C18H28CuN6O10 [P-1] by r2SCAN+rVV10 -> electron mass (at 21° from the normal to the bc plane) 4.9 m_e, electron mass (at 16° from b) 19 m_e